First-principles data

We ran r²SCAN on wurtzite Al0.83Sc0.17N with Ga on 16.7% of the cation sites (stress-free, one quasi-random Al32Sc8Ga8N48 cell, single domain) (remark: not checked against measurements) and found that its piezoelectric coefficient e33 is 1.70 C/m², its piezoelectric coefficient e31 is -0.62 C/m², its piezoelectric coefficient e15 is -0.28 C/m² and its piezoelectric modulus e31,f of a laterally clamped film is -1.30 C/m².

We ran r2SCAN+rVV10 on wurtzite GaN with B on 4.17% of the cation sites ((0001) film at -2% biaxial strain, one quasi-random Ga46B2N48 cell, single domain) (remark: not checked against measurements) and found that its piezoelectric coefficient e33 is 0.50 C/m², its piezoelectric coefficient e31 is -0.61 C/m², its piezoelectric coefficient e15 is -0.40 C/m² and its piezoelectric modulus e31,f of a laterally clamped film is -0.74 C/m².

We ran r2SCAN+rVV10 on La-doped wurtzite AlN with La on 33.3% of cation sites ((0001) film, -1% biaxial strain, one Al32La16N48 SQS, single-domain) (remark: not checked against measurements) and found that its piezoelectric coefficient e33 is 0.99 C/m², its piezoelectric coefficient e31 is -0.83 C/m², its piezoelectric coefficient e15 is -0.86 C/m² and its piezoelectric modulus e31,f of a laterally clamped film is -1.25 C/m².

When polar orthorhombic (Pca21) Hf0.5Zr0.5O2 with Yb on 12.5% of the cation sites and compensating vacancies on 3.12% of the O sites (stress-free, one quasi-random Hf14Zr14Yb4O62 cell, single domain, axis 1 the long one and 3 along the polarization as counted from fluorite) is calculated with r2SCAN+rVV10 (remark: not checked against measurements; functionals disagree widely), the piezoelectric coefficient e33 is -0.67 C/m².